Ni11AgZnSb3 (space group #99); BEEF-vdW; density of states within about 0.4 eV of the Fermi energy 0.779 states/eV per atom